DFT results

InGaZnO4 in the amorphous state, O atom (bonded to 2 In, 1 Ga and 1 Zn; 3.99 Å from the defect) at an O vacancy (charge 0; the missing O was bonded to 1 In, 1 Ga and 2 Zn; nearest metals Ga at 1.5 Å, Zn at 1.7 Å, In at 2.3 Å, Zn at 2.6 Å and Zn at 3.3 Å) | LAK on r2SCAN geometries (remark: such values missed their lab check; a learned potential made the glass) | ¹⁷O NMR quadrupolar coupling parameter C_Q -2.36 MHz